Computed values

According to DFT-r2SCAN, the (201) surface of Zr2Rh5Ga (Pbam) has a surface energy of 2.1 J/m2. At the DFT-r2SCAN level, the (-111) surface plane of RuCaO4 (#2) shows a surface energy of 0.6 J/m2. According to DFT-r2SCAN, the (110) surface plane of CuLiTe (#216) has a surface energy of 0.5 J/m2. At the r²SCAN+rVV10 level, the (132) surface of Cd4ZnTe5 (I-4) shows a surface energy of 0.4 J/m2. At the DFT-r2SCAN level, the (01-18) surface plane of Ni8Mg3Er (#160) (spin polarization neglected) shows a surface energy of 1.9 J/m2. According to DFT-r2SCAN, the (110) surface plane of Ga6Fe6Nd (#71) has a surface energy of 1.6 J/m2. According to DFT-r2SCAN, the (320) surface plane of β-silver gallium oxide (remark: may be polar) has a surface energy of 1.0 J/m2. According to r²SCAN+rVV10, the (30-1) surface plane of Sn2Cd2As3P (#5) has a surface energy of 0.7 J/m2.